First-principles data

thermal ALD of TaSi2 on Si-terminated TaSi2(10-12) from TaCp(CO)4, then Si2Cl6, then H2, doses: 10 Pa for 2 s then 100 Pa for 10 s then 100 Pa for 10 s, with 5 s purges by a mean-field microkinetic model on rev-vdW-DF2 (worse than guessing on published processes) (remark: this model missed its lab check; the model has no sink for the precursor's carbon, so any that stays limits growth; saturation is unsure, as dense layers rebuild the surface; no growth of TaSi2, with solid SiC favoured; that may be false, as this functional puts deposition too far uphill) → net Si growth per cycle at 100 °C 0.00 atoms/nm², net Ta growth per cycle at 100 °C 0.00 atoms/nm², net Si growth per cycle at 300 °C 0.00 atoms/nm², net Ta growth per cycle at 300 °C 0.00 atoms/nm², net Si growth per cycle at 400 °C 0.00 atoms/nm², net Ta growth per cycle at 400 °C 0.00 atoms/nm²
the aqueous conversion of [Ru(C6H5O7)(OH)(H2O)2]⁻ (octahedral, doublet, ligand bound by 1 alcohol O and 2 carboxyl O, protonated at carboxyl O) to [Ru(C6H5O7)(OH)(H2O)2]⁻ (octahedral, doublet, ligand bound by 1 alcohol OH and 2 carboxyl O, protonated at coordinated alcohol O), ligand, in any protonation state: citrate by LC-ωPBE-D3(BJ)/SMD//B3LYP-D4 with no outer waters (remark: not checked against measurements) → ΔG⦵ at 25 °C 10.9 kJ/mol
β-Si3N4(0001) with 6.0 NH2 and 6.0 NH per nm², band of the antisymmetric C-H stretch of CH3 bonded to N (2 modes per cell) at the reacting site after the step N-H* + SiMe2(NMe2)2 → N-SiMe2(NMe2)* + HNMe2, 1.5 nm² cell by rev-vdW-DF2 (remark: the product may have lower forms) → mean bond distance of the stretching bonds 1.100 Å
hydroxylated α-cristobalite SiO$_{2}$(101) (single silanols, 4.9 OH/nm²), surface O atom (bonded to Si, and to Si of the adsorbate; 0.3 Å below the adsorbate-free surface's top heavy atom) beside the adsorbed product of the step O-SiH3* + O3 → O-SiH2(OOOH)* (earlier: SiH3(NiPr2) binds at O-H and loses NiPr2 as HNiPr2), coverage 0.61 per nm² by HSE06 ΔSCF on r2SCAN+rVV10 geometries (remark: its lab check passed, but had no case like this; the product may have lower forms) → binding energy E$_{b}$ of the oxygen 1s level with respect to the vacuum level of the surface without adsorbates (calibrated to one measured line) 538.04 eV, binding energy offset of the oxygen 1s photoemission peak from the substrate's own peak 0.09 eV